Simulation summary

1. PbZrO$_{4}$ (No. 109): MACE-MPA-0 (machine-learned potential) (remark: without LO-TO splitting) highest-frequency Γ mode without LO–TO splitting 666 1/cm
2. BaO$_{3}$ (No. 41), at p = 5 GPa: PBE0+SOC (remark: without LO-TO splitting) highest-frequency Γ mode without LO–TO splitting 988 1/cm
3. Ti$_{3}$NbSb$_{2}$P$_{2}$ (No. 156), +1.5% [0001] uniaxial strain: PBEsol (remark: without LO-TO splitting) highest-frequency Γ mode without LO–TO splitting 429 1/cm
4. Sr2STe (R3m): r2SCAN (remark: without LO-TO splitting) highest-frequency Γ mode without LO–TO splitting 202 1/cm
5. InCu$_{2}$PdCo (No. 156), with the lattice vectors of CoPdAu$_{2}$In: PBEsol (remark: without LO-TO splitting) highest-frequency Γ mode without LO–TO splitting 187 1/cm
6. Sn$_{2}$Ge$_{7}$Si$_{3}$ (No. 156), sheared by +3% between the [1-100] and [11-20] axes: SG4 (remark: without LO-TO splitting) highest-frequency Γ mode without LO–TO splitting 445 1/cm
7. PtPb$_{4}$S$_{4}$Se (No. 166): PBEsol (remark: without LO-TO splitting) highest-frequency Γ mode without LO–TO splitting 257 1/cm
8. potassium hexafluoroiridate(V) (No. 166): r2SCAN (remark: without LO-TO splitting) highest-frequency Γ mode without LO–TO splitting 665 1/cm